Within N12, V_W^× in cubic BaSrCoWO6 (F-43m, no. 216) (40-atom cell, from the pure elements) (remark: not the ground state; doubtful: it includes the strain energy of another functional's geometry) is found to have an energy of formation of 7.97 eV.
The (100) surface of TaRh8 (I4/mmm) (8.1 Å film) was studied in N12 (remark: doubtful: it includes the strain energy of another functional's geometry), where its specific surface energy equals 2.62 J/m^2.